Simulation summary

rSCAN gives KInH2 (potassium indium hydride) (Cmcm, No. 63) a formation energy of -0.22 eV per atom.
r2SCAN gives Co2TiSi2 (cobalt titanium silicide) (I4/mmm, No. 139) (in the Co2HfSi2 lattice) a phonon-limited resistivity at 300 K of 22.2 μΩ cm.
MACE-MPA-0 (machine-learned potential) predicts that the Ru-Ga compound Ru2Ga3 (I4/mmm, No. 139) has a shear modulus (Hill average) of 72.31 GPa, a Young's modulus (Hill average) of 190.7 GPa, an elastic constant C11 of 270.1 GPa, an elastic constant C12 of 136.8 GPa, an elastic constant C13 of 119.1 GPa and an elastic constant C33 of 285.3 GPa.
HSE06 predicts that La7YSe12 (lanthanum yttrium selenide) (C2, No. 5) has a highest zone-centre vibration of the computed cell of 202.8 cm⁻¹ and an energy of mixing from La2Se3 and Y2Se3 in the Fddd structure of -0.468 meV/atom.
N12 predicts that NiSbTe (Pmn2_1, No. 31) has a formation energy of -0.28 eV per atom.
HSE06 predicts that Na3Hg2In3Te8 (sodium mercury indium telluride) (P-4, No. 81) (external pressure of 1.5 GPa) (remark: without LO-TO splitting) has a highest zone-center phonon of 198 cm⁻¹.
PBEsol gives CsFr2I3Cl6 (C2/m, No. 12) a volume of 35.1 Å³ per atom.
DSH gives CsH2I (Pmmn, No. 59) a calculated smallest direct gap of 7.316 eV.
LAK gives Ti5C2N3 (P-6m2, No. 187) a calculated band gap of 0.00 eV.
TPSS predicts that the Mo-Al compound MoAl7 (P2/m, No. 10) has a calculated band gap of 0.00 eV.
LDA gives Tl2O2ClI (Pmm2) a density of states within about 0.4 eV of the Fermi level of 0.176 states/eV per atom.
SOGGA predicts that SrTiF6 (strontium titanium fluoride) (R-3m, No. 166) ((0001) in-plane biaxial strain of -2.25%) has a volume of 12.4 Å³ per atom.
BEEF-vdW predicts that LaZn2Ge2 (lanthanum zinc germanide) (P-3m1, No. 164) has a formation energy of -0.37 eV per atom.
HSE12s predicts that Nb2Pd (Fmmm) has a density of states within about 0.2 eV of the Fermi level of 0.567 states/eV per atom and a mean Fermi velocity of 6.072 10⁵ m/s.
LDA gives the Hf-Sn compound Hf2Sn (Cmmm, No. 65) ((100) in-plane biaxial strain of +1%) a volume of 20.5 Å³ per atom.
LDA gives the Sc-Zr-Ti-Bi compound ScZrTi2Bi2 (I4mm, No. 107) a volume of 20.7 Å³ per atom.
PBEsol gives Mn2P (P4/nmm) (remark: not the ground state) an elastic constant C13 of 99.25 GPa, an elastic constant C33 of 344.8 GPa, an elastic constant C44 of 102.4 GPa, a largest spin moment on one atom of 2.151 μB and a Poisson's ratio (Hill average) of 0.295. Measurements on Mn2P (hexagonal, P-62m) find an ordered moment of 1.68 μB (for Mn, 4.2 K, Mn II site).
r2SCAN predicts that cubic HgF2 has a shear modulus (Hill average) of 20.10 GPa, a Young's modulus (Hill average) of 56.74 GPa, an elastic constant C11 of 158.9 GPa, an elastic constant C12 of 81.17 GPa, an elastic constant C44 of 12.50 GPa and a highest zone-centre vibration of the computed cell of 374.9 cm⁻¹.
LDA gives La2AlGa (Amm2) (on the lattice of La2AlSi) a density of states within about 0.2 eV of the Fermi level of 1.016 states/eV per atom and a mean Fermi velocity of 2.455 10⁵ m/s.
r2SCAN predicts that Zn2In3GaO8 (zinc indium gallium oxide) (R-3m, No. 166) has a calculated band gap of 2.06 eV.
PBEsol gives Ta3Co (P4/mmm) an elastic Debye temperature of 259.4 K.
HSE06 gives the Ti-Zn compound Ti4Zn (I4/mmm, No. 139) (remark: doubtful: it relaxed to a cell whose proportions differ from the given one's by over 8%) a volume of 16.7 Å³ per atom.
PBEsol predicts that ordered In0.2Ga0.8P (I-4m2, No. 119) (remark: without LO-TO splitting) has a highest zone-center phonon of 374 cm⁻¹.
r²SCAN+rVV10 gives BaIr2Ru (R3m) a volume of 23.7 Å³ per atom.
PBEsol gives MoCs2Cl4Br2 (I4/mmm, No. 139) an elastic constant C13 of 8.66 GPa, an elastic constant C33 of 14.90 GPa, an elastic constant C44 of 7.47 GPa, a largest spin moment on one atom of 1.425 μB, a Poisson's ratio (Hill average) of 0.286 and a longitudinal speed of sound in a polycrystal of 2.203 km/s.
HSE06 gives CoNi5 (P-62m) (remark: doubtful: the run may have ended in a false, metastable or unconverged electronic or spin state) a formation energy of 0.00 eV per atom.
HSE06 predicts that Al8P4As3Sb (P3m1, No. 156) has a calculated band gap of 0.96 eV.
HISS+SOC gives the W-Cu compound W2Cu (P-3m1, No. 164) a volume of 14.7 Å³ per atom.
r2SCAN gives Sc2HfN (scandium hafnium nitride) (Immm, No. 71) ((001) in-plane biaxial strain of -1.2%) a density of states within about 0.2 eV of the Fermi level of 0.741 states/eV per atom, a mean Fermi velocity of 2.886 10⁵ m/s, an energy relative to the unstrained cell of 4.698 meV/atom and a mean in-plane stress, positive in tension of -3.490 GPa.
r2SCAN predicts that the Co-Rh-Al compound Co2RhAl (P4/mmm, No. 123) has a density of states within about 0.2 eV of the Fermi level of 0.635 states/eV per atom, a mean Fermi velocity of 3.462 10⁵ m/s, a spin polarisation near the Fermi level of -62.82 % and a largest spin moment on one atom of 1.892 μB.
r2SCAN gives Au3Li (P4/mmm) (on the lattice of Au3Zn) (remark: without LO-TO splitting) a highest zone-center phonon of 366 cm⁻¹.
HSE12s gives ordered Mg0.5Zn0.5O (I4_1/amd, No. 141) (under uniaxial strain of -2.4% in the [001] direction, other dimensions fixed) a calculated band gap of 4.47 eV. In the lab, Mg0.5Zn0.5O (alloy) shows a band gap of 4.5 eV (film, metastable solid solution).